formula & symmetry & functional & m_e* [mₑ] \\
\hline
Ca3Mn2O6 & I4/mmm & r2SCAN+U & 1.10 \\
C4H9NO3 & P2_12_12_1 & r2SCAN+rVV10 & 16.00 \\